Calculated properties

At the r²SCAN level, orthorhombic Mn2Ni5Ge(201) (space group Pbam, no. 55) shows a surface energy σ of 1.84 J m-2.

According to r²SCAN+rVV10, orthorhombic Ba2Bi3(130) (space group Immm, no. 71) has a surface energy σ of 0.55 J m-2.

At the r²SCAN level, hexagonal KLi2P(10-12) (space group P6/mmm, no. 191) shows a surface energy σ of 0.33 J m-2.

At the r²SCAN+rVV10 level, rhombohedral CsHoTe2(10-17) (space group R-3m, no. 166) shows a surface energy σ of 0.41 J m-2.

According to r²SCAN, hexagonal YZnSn(10-12) (space group P63/mmc, no. 194) has a surface energy σ of 1.26 J m-2.

According to r²SCAN+rVV10, cubic Bi12AlO20(211) (space group I23, no. 197) has a surface energy σ of 0.66 J m-2.

According to r²SCAN+D4, trigonal GeSiTe3(10-12) (space group P-31m, no. 162) has a surface energy σ of 0.25 J m-2.

According to r²SCAN, orthorhombic CuMgVO4(010) (space group Cmcm, no. 63) has a surface energy σ of 0.59 J m-2.

At the r²SCAN level, monoclinic Mg7Pd2Ga2(001) (space group C2/m, no. 12) shows a surface energy σ of 1.00 J m-2.

At the r²SCAN level, the (111) surface of Mn14FeGa (space group Cmmm) shows a surface energy σ of 1.55 J m-2.

According to r²SCAN, orthorhombic YMgCo2Ni2(001) (space group Imm2, no. 44) has a surface energy σ of 1.80 J m-2.

At the r²SCAN level, triclinic La4Ce7O20(1-20) (space group P-1, no. 2) shows a surface energy σ of 0.76 J m-2.

According to r²SCAN, monoclinic Ni2V2O7(010) (space group P21/c, no. 14) has a surface energy σ of 0.74 J m-2.

At the r²SCAN level, the (110) surface of Co2P (space group Pnma) shows a surface energy σ of 1.94 J m-2.

According to r²SCAN, the (10-11) surface of CsLaS2 (space group R-3m) has a surface energy σ of 0.48 J m-2.

According to r²SCAN, the (11-1) surface of Y6RuSe5 (space group C2/m) has a surface energy σ of 0.75 J m-2.

According to r²SCAN, orthorhombic Sr4GaSi3(001) (space group Pmm2, no. 25) has a surface energy σ of 0.41 J m-2.

At the r²SCAN+rVV10 level, the (31-1) surface of Zn2Sn2Sb3P (space group C2) shows a surface energy σ of 0.63 J m-2.

At the r²SCAN level, tetragonal RbN3(110) (space group P4/mmm, no. 123) shows a surface energy σ of 0.15 J m-2.

At the r²SCAN+rVV10 level, orthorhombic Rb2HfS3(010) (space group Pnma, no. 62) shows a surface energy σ of 0.34 J m-2.

At the r²SCAN+rVV10 level, the (110) surface of In2SbAs (space group P-4m2) shows a surface energy σ of 0.71 J m-2.

At the r²SCAN level, the (001) surface of RaSc2F8 (space group C2/m) shows a surface energy σ of 0.35 J m-2.

According to r²SCAN, hexagonal Ba3As2P(10-12) (space group P-62m, no. 189) (remark: may be polar) has a surface energy σ of 0.62 J m-2.

At the r²SCAN+rVV10 level, the (11-22) surface of Hg5TeS4 (space group P3m1) shows a surface energy σ of 0.30 J m-2.